First-principles data

Cu2LaBaSb2 (#164) by PBEsol => lowest optical phonon at the zone centre (negative if imaginary) 73.18 cm⁻¹, resistivity from phonons at 300 K (in the basal plane) 64.69 μΩ cm, resistivity from phonons at 300 K (along c) 870.6 μΩ cm, electron-phonon coupling constant λ 0.384, electrons' mean free path at 300 K 3.320 nm
Hg2SiSeS3 (#1) by r²SCAN => lowest optical phonon at the zone centre (negative if imaginary) 34.32 cm⁻¹